{"formula": "Nb2Ta5N7", "sg": "P-6m2", "xc": "PBEsol", "formation energy per atom [eV per atom]": -1.33}
{"formula": "SnNiBaGe2", "sg": "I4mm", "xc": "PBEsol", "formation energy per atom [eV per atom]": -0.50}
{"formula": "CaBa3Te3Se", "sg": "Amm2", "xc": "PET-MAD-S 1.6 (machine-learned potential)", "formation energy per atom [eV per atom]": -2.13}
{"formula": "NbRb3SeSTe2", "sg": "Cm", "xc": "r2SCAN", "formation energy per atom [eV per atom]": -1.20}
{"formula": "Al2Ga4PAs5", "sg": "R3", "xc": "HSE06", "formation energy per atom [eV per atom]": -0.52}
{"formula": "V6B3C", "sg": "C2/m", "xc": "PBEsol", "formation energy per atom [eV per atom]": -0.53}
{"formula": "Ga5MgO8", "sg": "F-43m", "xc": "HSE06", "remark": "doubtful: it includes the strain energy of another functional's geometry", "formation energy per atom [eV per atom]": -1.97}
{"formula": "Hg2Cd2S3Se", "sg": "Pm", "xc": "SevenNet-l3i5 (machine-learned potential)", "formation energy per atom [eV per atom]": -0.40}
{"formula": "Mn2ScYCSi2", "sg": "Cm", "xc": "PBEsol", "formation energy per atom [eV per atom]": -0.70}
{"formula": "MnGeSe4", "sg": "P2/m", "xc": "r2SCAN+rVV10", "formation energy per atom [eV per atom]": -0.44}
{"formula": "PtBiS", "sg": "P213", "xc": "PBEsol", "formation energy per atom [eV per atom]": -0.36}
{"formula": "Cd2RaP2", "sg": "P-3m1", "xc": "r2SCAN", "formation energy per atom [eV per atom]": -0.68}